First-principles data

## the reaction Ir(hfac)(CO)2* + H* → Ir(CO)2* + Hhfac* on Ir(211), Hhfac: hexafluoroacetylacetone (enol), hfac: hexafluoroacetylacetonate
rev-vdW-DF2 results
remark: this method missed its lab check; the path may rise further; only an estimate, as no saddle converged
reaction barrier referenced to the separately adsorbed reactants: 1.29 eV

## P substituting for Si at the coincidence interface of tetragonal MoSi2(110) with Ti(0001), one solute atom per 0.71 nm², matched at 4:9 surface cells, rotated by 0.1°, Ti strained by 2.8% and 2.5%
PBEsol results
remark: not checked against measurements; an idealized interface, with no sites tried inside the Ti; a lower structure may exist; a lower, rearranged form isn't counted
E_seg at the most stable segregation site, relative to a substitutional site in bulk MoSi2 (negative if bound): -0.79 eV

## gas-phase reaction Mo(CH2CHCH2)Cp(CO)2 + SiCl4 ⟶ MoCpCl(CO)2 + SiCl3CH2CHCH2
transition-state theory with Eckart tunneling on r2SCAN-D4//ωB97X-D3(BJ) results
remark: not checked against measurements; part of the path wasn't followed, so the barrier may be higher
log10 k at 100 °C (high-pressure limit, k in cm³ molecule⁻¹ s⁻¹): -38.9
log10 k at 200 °C (high-pressure limit, k in cm³ molecule⁻¹ s⁻¹): -34.0
log10 k at 300 °C (high-pressure limit, k in cm³ molecule⁻¹ s⁻¹): -30.8
log10 k at 400 °C (high-pressure limit, k in cm³ molecule⁻¹ s⁻¹): -28.5

## P diffusion into the Si-terminated (112) surface of tetragonal WSi2, from the most stable adsorbed state of P to its most stable absorbed state at depth ≤ 2.15 Å, at 1.2 atoms/nm²
r2SCAN+rVV10 + harmonic transition-state theory on rescaled rev-vdW-DF2 geometries and vibrations results
remark: not checked against measurements; rough, as the saddle is mainly a motion of other atoms; the saddle leads to a state with a displaced host atom
log₁₀(k/s⁻¹) at 200 °C: -42.5
log₁₀(k/s⁻¹) at 300 °C: -32.9
log₁₀(k/s⁻¹) at 400 °C: -26.1

## non-crystalline InGaZnO4 carrying 6.9 OH per nm² of surface, F atom (in a molecule with no bond to the surface; bonded to Cl; accepting an H bond from O; one of 2 alike) of intact adsorbed ClF3, coverage 0.86 × 10¹⁴ cm⁻²
r2SCAN ΔSCF on r2SCAN+rVV10 geometries results
remark: not checked against measurements; one small patch, and a learned potential made the glass; the surface is metastable, as it has a lower form; at best metastable, as a reacted form is lower
initial-state term of the F 1s core-level binding-energy shift relative to F with an Cl neighbour in gaseous ClF3, averaged over 2 such atoms: -0.87 eV

## monoclinic (P21/c) Hf0.5Zr0.5O2 with Ho on 12.5% of the cation sites and compensating vacancies on 3.12% of the O sites, stress-free, one quasi-random Hf14Zr14Ho4O62 cell
r2SCAN+rVV10 results
average Born effective charge of Ho: 3.92 e
average Born effective charge of Hf: 5.12 e
average Born effective charge of Zr: 5.18 e
average Born effective charge of O: -2.58 e

## IrSi in Pnma, point defect Br_i, Br on the Si site with the host atom pushed off it, p(Br2) = 1 bar, assuming no compound formation
RPBE on rescaled r2SCAN geometries results
remark: not checked against measurements; the lowest interstitial has a host atom off its site, which may take a high barrier to reach; the small cell strains the interstitial, raising its energy
log₁₀ c_eq (dissolved Br atoms per host atom, T = 100 °C): -82.8
log₁₀ c_eq (dissolved Br atoms per host atom, T = 400 °C): -47.9
log₁₀ c_eq (dissolved Br atoms per host atom, T = 800 °C): -31.6

## aqueous cleavage of the Si-O bond of Si(OH)3-OAs(OH)2 (a cluster model of arsenic-doped oxide) by HF with HCl, 3 additional explicit water molecules, 1 M preassociated etchant, associative pathway
PBE0-D3(BJ)/SMD//B3LYP-D4 results
remark: this method missed its lab check
reactant-complex free energy at 25 °C, referenced to the free reactants: 3.3 kJ mol⁻¹
ΔG_TS1 referenced to the separate reactants (Si–F bond making and H transfer, T = 25 °C): 45.3 kJ mol⁻¹
ΔG for forming the first intermediate, an adduct, from the separate reactants at 25 °C: 19.7 kJ mol⁻¹
Gibbs free energy change from the separated reactants to the second intermediate, an adduct, at 25 °C: 37.6 kJ mol⁻¹
Int3 adduct free energy vs. free reactants (25 °C): 16.1 kJ mol⁻¹
ΔG(TS4) vs. separated reactants (Si–O cleavage, 25 °C): 28.8 kJ mol⁻¹

## aluminum and molybdenum co-doped HfO2, antipolar orthorhombic phase (Pbca), at 12.5% and 6.25% of cation sites, respectively, no applied stress, one SQS realization with cell contents Hf26Al4Mo2O64
PBEsol results
remark: not checked against measurements
energy referenced to the polar Pca21 structure: 20.2 meV per formula unit

## monoclinic HfO2, Mg_Hf–Ti_Hf, charge -1, spin 1/2, about C1 symmetry, nucleus: Mg with 6 O at 2.09 to 2.28 Å, part of the defect, 2.16 Å from the atom with the most spin
HSE06 results
remark: this charge is never the stable one; the isotropic part lacks core polarization
principal value of A(²⁵Mg) with the lowest magnitude: 1.68 MHz
intermediate-magnitude principal value of the ²⁵Mg hyperfine tensor: 2.45 MHz
largest-magnitude principal value of the ²⁵Mg hyperfine tensor: 2.46 MHz

## α-quartz O2Si in P3221, Ga_Si–P_Si, charge +1, spin 1/2, about C1 symmetry, nucleus: O with 1 Si at 1.69 Å and 1 Ga at 1.92 Å, with the most spin
DD-PBE0 on HSE06 geometries results
remark: HSE06, which gave the structure, may spread the hole too far
isotropic ¹⁷O HFCC: -66.8 MHz
¹⁷O anisotropic HFCC A_aniso (A∥ = A_iso + 2A_aniso): -136 MHz
¹⁷O NQCC: -14.7 MHz
Voronoi spin population of the atom: 0.912 electrons

## hydrogenated amorphous silicon carbide (SiC:H) with 42% H (modelled as Si40C44H60), reaction Si-C + HCl → Si-Cl + H-C of one molecule with one Si-C bond, at one 1.9 Å bond picked for a low transition state, with the attacked Si bonded to 4 C, and the leaving C to 4 Si at angles of 84°, 104° and 136° to the bond
r2SCAN+rVV10 results
remark: this method missed its lab check on reaction energies; the glass is a bond-switching model
change in Gibbs free energy on reaction at 1 bar per gaseous species and 25 °C: 0.58 eV
change in Gibbs free energy on reaction at 1 bar per gaseous species and 400 °C: 1.19 eV
change in Gibbs free energy on reaction at 1 bar per gaseous species and 900 °C: 1.98 eV

## C2H5 adsorbed on Mo(110) precovered with 2.7 CH2CHCH2 per nm², 1.12 nm² cell
optB88-vdW//rev-vdW-DF2 results
remark: the same calculation in rev-vdW-DF2 missed its lab check on clean surfaces
energy of formation from CH4(g) and H2(g): 0.68 eV
change in E_ads with respect to the pristine surface (positive = less strongly bound): 0.19 eV

## HfF3-NHHf(OH)3 + H3PO4 reaction in water (Hf–N cleavage, cluster model of an oxidized Hf nitride surface), explicit solvation by 3 further H2O, 1 mol dm⁻³ etchant, mechanism in which the metal first coordinates the new ligand
ωB97M-V/SMD//B3LYP-D4 results
remark: this method missed its lab check; includes the metal's uptake of water; the metal may hold too few waters; forms with a further bridge, which can be much lower, were left out
electronic energy change on forming the reactant complex from the isolated reactants: -279.2 kJ mol⁻¹
electronic energy of transition state 1 (hafnium–oxygen bond formation) referenced to the infinitely separated reactants: -263.1 kJ mol⁻¹
electronic energy of the intermediate (bond intact, new non-water ligand on the metal) relative to separated reactants: -339.1 kJ mol⁻¹
electronic energy of the second saddle point (Hf-N breaking) relative to the separated-reactant asymptote: -261.1 kJ mol⁻¹
electronic energy of the exit-channel complex relative to the separated-reactant asymptote: -367.3 kJ mol⁻¹

## reactant complex of the gas-phase oxidative addition IrCp + HCl → IrHCpCl, spin triplet
PW6B95-D3(BJ)//ωB97X-D3(BJ) results
remark: not checked against measurements; strong spin-orbit coupling is left out
relative enthalpy ΔH at 298 K (isolated reactants taken as zero): -85.4 kJ mol⁻¹

## Al2Au in Fm-3m, vacancy-mediated calcium diffusion, substitutional on the Al site, paired with V_Al
optB86b-vdW on r2SCAN geometries results
remark: not checked against measurements; may not be converged with the cell's size
E_b(solute–vacancy), with E_b > 0 for attraction: 0.69 eV